Task: estimate the PBE result for V_La^× in LaZnKH6 (P3m1) (relative to the pure elements, supercell of 54 atoms) (remark: doubtful: it includes the strain energy of another functional's geometry).
Answer: E_form 6.02 eV